Within r2SCAN, WMgB<sub>4</sub> (P6/mmm) is found to have an average Bader volume per Mg atom of 4.9 Å3, an average Bader volume per W atom of 12.1 Å3 and an average Bader volume per B atom of 9.3 Å3.